DFT results

Crystal  System  Method  Remark  Binding energy relative to the free atom (positive = bound) [eV]
isolated W adatom on H-terminated Si(100)-(2×1) (one H per dimer atom)  allowing chemical reaction with the surface  GGA-PBEsol  the same calculation in r2SCAN+rVV10 missed its lab check; an atom lies within the surface; it reacts with the surface, and a lower structure may well be missing  5.39